Within SevenNet-0 (machine-learned potential), neutral O at an interstitial site in YAl6 [P4/nbm, No. 125] (28-atom supercell, Al-rich conditions) is found to have a formation energy of -3.44 eV.

Within rev-vdW-DF2, a 2D form of SnGeS2Se2 [Cm, No. 8] (2L) (remark: doubtful) is found to have an ionization potential of 5.86 eV.

The (010) surface plane of LiNd2O3H [Immm, No. 71] (5.5 Å thick layer) was studied in DFT-HSE06, where its ionization potential equals 3.46 eV.

Within SevenNet-0 (machine-learned potential), the (100) surface plane of MgHg2Zn2Te5 [Imm2, No. 44] (6.7 Å thick layer) is found to have a specific surface energy of 0.20 J/m2.

WSe3 [P21/m] was studied in r²SCAN+rVV10, where its volume per atom equals 20.7 Å^3/atom.

Within DFT-r2SCAN, a neutral As interstitial in Bi4As3 [R-3m] (28-atom cell) is found to have a maximum host-atom displacement Δr_max of 0.825 angstrom.

The (110) surface plane of TiMoN [I41md, No. 109] (7.4 Å thick layer) was studied in DFT-PBEsol, where its electronic density of states near the Fermi level (within about 0.2 eV) equals 0.839 states/eV per atom.

Hf2TiPt2Ni2As4 [Pm, No. 6] was studied in N12, where its electronic density of states near the Fermi level (within about 0.4 eV) equals 0.378 states/eV per atom.

Within r²SCAN+SOC, Li substituting for Mo in TaMoN [P4/nmm] (12.5% Li) is found to have an electronic density of states near the Fermi level (within about 0.4 eV) of 0.330 states/eV per atom.

Within DFT-HSE06, ZrFeNiSi2 [I-4m2, No. 119] (remark: doubtful: it includes the strain energy of another functional's geometry) is found to have a formation enthalpy of -0.55 eV per atom.

Within DFT (LDA), substitutional P on the Se site (site 3 of 4) in a sheet of VPtSe4 (6.25% P doping) (remark: doubtful) is found to have an ionization potential of 5.06 eV.

Within DFT-HSE06, Pb3Zr2TiO9 [Cm, No. 8] is found to have a theoretical largest energy gap near the Fermi level of 3.769 eV and a theoretical E_LUMO − E_HOMO of 3.769 eV.

The (100) surface plane of CaRh2Si2 [I4/mmm, No. 139] (4.0 Å thick layer) was studied in DFT-HSE06 (remark: doubtful: it includes the strain energy of another functional's geometry), where its specific surface energy equals 1.75 J/m2.

Substitutional Sb on the Sn site in ZnIn2SnO6 [R3, No. 146] (substituted fraction x = 1/7) was studied in DFT-r2SCAN (remark: doubtful), where its substitution energy E_sub equals 1.48 eV.

A neutral Hg vacancy in beta-Hg [I4/mmm] (32-atom cell, from the pure elements) was studied in HSE12s (remark: doubtful: it includes the strain energy of another functional's geometry), where its formation energy equals -0.04 eV.

The (001) surface of SrZnF4 [I41/a] (5.8 Å film) was studied in DFT-HSE06, where its average nearest-neighbour interatomic distance equals 2.004 angstrom, its slab thickness between the outermost nuclei equals 4.785 angstrom and its shortest nearest-neighbor distance equals 1.900 angstrom.

Within DFT-r2SCAN, Mn2PtNi9 [P-3m1] is found to have a total magnetic moment per atom of 1.16 μB per atom.

Within DFT-r2SCAN, the (100) surface of MoNi4 [I4/m] (5.7 Å film) is found to have an electron work function of 4.86 eV.

PbSn2ZnSe4 [P1, No. 1] was studied in DFT-PBEsol, where its a-axis length equals 4.146 angstrom, its length of lattice vector b equals 6.783 angstrom, its lattice constant c equals 8.081 angstrom, its density equals 6.414 g/cm3, its average nearest-neighbour interatomic distance equals 2.613 angstrom and its average nearest-neighbor distance for selenium atoms equals 2.529 angstrom.

Within DFT (LDA), CdSn5O6 [P1] is found to have a theoretical largest energy gap near the Fermi level of 0.240 eV and a theoretical E_LUMO − E_HOMO of 0.240 eV.

The (110) surface plane of Ba4SrAu [P21/m, No. 11] (10.6 Å thick layer) was studied in HISS, where its electron work function equals 2.40 eV.

Within optB88-vdW, neutral B at an interstitial site in Mg2AuIn [P4/mmm, No. 123] (32-atom host supercell) is found to have an electronic density of states near the Fermi level (within about 0.4 eV) of 0.335 states/eV per atom.

Within DFT-PBEsol, the (11-20) surface of ZrAuIn [P63mc] (9.1 Å film) is found to have a specific surface energy of 1.65 J/m2.

A neutral N vacancy (next to 2 Hf and 4 Ti) in HfTi3N4 [I4/mmm] (32-atom cell) was studied in MS-B86bl, where its electronic density of states near the Fermi level (within about 0.4 eV) equals 0.416 states/eV per atom.